We ran r2SCAN on Ca2Au7 [Cmcm] and found that its N_3d(E_F) of Ca in states/(eV·Ca atom) is 0.27 and its N_5d(E_F) of Au in states/(eV·Au atom) is 0.070.
We ran r2SCAN on V6WCo [Pm-3] and found that its N_3d(E_F) of V in states/(eV·V atom) is 1.08, its N_5d(E_F) of W in states/(eV·W atom) is 0.70 and its N_3d(E_F) of Co in states/(eV·Co atom) is 0.77.
When GeSb4Te4 [P-3m1] is calculated with r²SCAN+rVV10, the N_4s(E_F) of Ge in states/(eV·Ge atom) is 0.00, the N_4p(E_F) of Ge in states/(eV·Ge atom) is 0.070, the N_5s(E_F) of Sb in states/(eV·Sb atom) is 0.001, the N_5p(E_F) of Sb in states/(eV·Sb atom) is 0.035, the N_5s(E_F) of Te in states/(eV·Te atom) is 0.002 and the N_5p(E_F) of Te in states/(eV·Te atom) is 0.015.
When Y2Rh3PdGa4 [P-4m2] is calculated with r2SCAN, the N_4d(E_F) of Y in states/(eV·Y atom) is 0.68, the N_4d(E_F) of Rh in states/(eV·Rh atom) is 0.44, the N_4d(E_F) of Pd in states/(eV·Pd atom) is 0.13, the N_4s(E_F) of Ga in states/(eV·Ga atom) is 0.048 and the N_4p(E_F) of Ga in states/(eV·Ga atom) is 0.41.
When fcc ErH3 is calculated with r2SCAN, the N_5d(E_F) of Er in states/(eV·Er atom) is 0.23 and the N_1s(E_F) of H in states/(eV·H atom) is 0.007.
When V3Ni20B6 [Fm-3m] is calculated with r2SCAN, the N_3d(E_F) of V in states/(eV·V atom) is 1.46, the N_3d(E_F) of Ni in states/(eV·Ni atom) is 0.68 and the N_2p(E_F) of B in states/(eV·B atom) is 0.22.
We ran r2SCAN on LaNiIrSn2 [P4/nmm] and found that its N_5d(E_F) of La in states/(eV·La atom) is 0.67, its N_4f(E_F) of La in states/(eV·La atom) is 0.072, its N_3d(E_F) of Ni in states/(eV·Ni atom) is 0.37, its N_5d(E_F) of Ir in states/(eV·Ir atom) is 0.32, its N_5s(E_F) of Sn in states/(eV·Sn atom) is 0.024 and its N_5p(E_F) of Sn in states/(eV·Sn atom) is 0.26.
We ran r2SCAN on Co3As [Cmcm] and found that its N_3d(E_F) of Co in states/(eV·Co atom) is 0.55, its N_4s(E_F) of As in states/(eV·As atom) is 0.026 and its N_4p(E_F) of As in states/(eV·As atom) is 0.26.
We ran r2SCAN on Ca5(O2)(PO4)3 [P63/m] and found that its N_3d(E_F) of Ca in states/(eV·Ca atom) is 0.011, its N_3p(E_F) of P in states/(eV·P atom) is 0.00 and its N_2p(E_F) of O in states/(eV·O atom) is 0.075.
When B20 PtAl [P2_13] is calculated with r2SCAN, the N_5d(E_F) of Pt in states/(eV·Pt atom) is 0.10 and the N_3p(E_F) of Al in states/(eV·Al atom) is 0.13.
We ran r2SCAN on Hf4ZrC4 [I4/m] and found that its N_5d(E_F) of Hf in states/(eV·Hf atom) is 0.28, its N_4d(E_F) of Zr in states/(eV·Zr atom) is 0.39 and its N_2p(E_F) of C in states/(eV·C atom) is 0.088.
When La5RhSe4 [I4/mmm] is calculated with r²SCAN+rVV10, the N_5d(E_F) of La in states/(eV·La atom) is 0.87, the N_4f(E_F) of La in states/(eV·La atom) is 0.13, the N_4d(E_F) of Rh in states/(eV·Rh atom) is 0.21 and the N_4p(E_F) of Se in states/(eV·Se atom) is 0.055.
We ran r2SCAN on Ba2PdZn3Sn4 [P-4m2] and found that its N_5d(E_F) of Ba in states/(eV·Ba atom) is 0.45, its N_4d(E_F) of Pd in states/(eV·Pd atom) is 0.36, its N_3d(E_F) of Zn in states/(eV·Zn atom) is 0.012, its N_5s(E_F) of Sn in states/(eV·Sn atom) is 0.056 and its N_5p(E_F) of Sn in states/(eV·Sn atom) is 0.53.
When V5GaC2 [Immm] is calculated with r2SCAN, the N_3d(E_F) of V in states/(eV·V atom) is 0.56, the N_4s(E_F) of Ga in states/(eV·Ga atom) is 0.008, the N_4p(E_F) of Ga in states/(eV·Ga atom) is 0.092 and the N_2p(E_F) of C in states/(eV·C atom) is 0.051.
When Au3Sb2 [C2/c] is calculated with r2SCAN, the N_5d(E_F) of Au in states/(eV·Au atom) is 0.11, the N_5s(E_F) of Sb in states/(eV·Sb atom) is 0.031 and the N_5p(E_F) of Sb in states/(eV·Sb atom) is 0.58.
When SrFeO3 [C2/m] is calculated with r²SCAN+U, the N_4d(E_F) of Sr in states/(eV·Sr atom) is 0.005, the N_3d(E_F) of Fe in states/(eV·Fe atom) is 0.072 and the N_2p(E_F) of O in states/(eV·O atom) is 0.078.
We ran r2SCAN on Er2Re3Si5 [P4/mnc] and found that its N_5d(E_F) of Er in states/(eV·Er atom) is 0.35, its N_5d(E_F) of Re in states/(eV·Re atom) is 0.64 and its N_3p(E_F) of Si in states/(eV·Si atom) is 0.13.
When CuAu2Zn3 [Cmmm] is calculated with r2SCAN, the N_3d(E_F) of Cu in states/(eV·Cu atom) is 0.072, the N_5d(E_F) of Au in states/(eV·Au atom) is 0.056 and the N_3d(E_F) of Zn in states/(eV·Zn atom) is 0.005.
We ran r2SCAN on Sr2RhPt3Ge4 [P-4m2] and found that its N_4d(E_F) of Sr in states/(eV·Sr atom) is 0.38, its N_4d(E_F) of Rh in states/(eV·Rh atom) is 0.78, its N_5d(E_F) of Pt in states/(eV·Pt atom) is 0.30, its N_4s(E_F) of Ge in states/(eV·Ge atom) is 0.042 and its N_4p(E_F) of Ge in states/(eV·Ge atom) is 0.39.
When CuAu4Zn2Sn [R-3m] is calculated with r2SCAN, the N_3d(E_F) of Cu in states/(eV·Cu atom) is 0.10, the N_5d(E_F) of Au in states/(eV·Au atom) is 0.072, the N_3d(E_F) of Zn in states/(eV·Zn atom) is 0.007, the N_5s(E_F) of Sn in states/(eV·Sn atom) is 0.079 and the N_5p(E_F) of Sn in states/(eV·Sn atom) is 0.48.
When La2PdZn5 [Cmcm] is calculated with r2SCAN, the N_5d(E_F) of La in states/(eV·La atom) is 1.08, the N_4f(E_F) of La in states/(eV·La atom) is 0.12, the N_4d(E_F) of Pd in states/(eV·Pd atom) is 0.11 and the N_3d(E_F) of Zn in states/(eV·Zn atom) is 0.009.
When La3RuGa3Ge2 [P-62m] is calculated with r2SCAN, the N_5d(E_F) of La in states/(eV·La atom) is 0.62, the N_4f(E_F) of La in states/(eV·La atom) is 0.044, the N_4d(E_F) of Ru in states/(eV·Ru atom) is 0.56, the N_4s(E_F) of Ga in states/(eV·Ga atom) is 0.028, the N_4p(E_F) of Ga in states/(eV·Ga atom) is 0.26 and the N_4s(E_F) of Ge in states/(eV·Ge atom) is 0.010.
When ScCoIrSi2 [I-4m2] is calculated with r2SCAN, the N_3d(E_F) of Sc in states/(eV·Sc atom) is 0.70, the N_3d(E_F) of Co in states/(eV·Co atom) is 0.57, the N_5d(E_F) of Ir in states/(eV·Ir atom) is 0.28 and the N_3p(E_F) of Si in states/(eV·Si atom) is 0.18.
We ran r2SCAN on V [Fd-3m] and found that its N_3d(E_F) of V in states/(eV·V atom) is 1.30.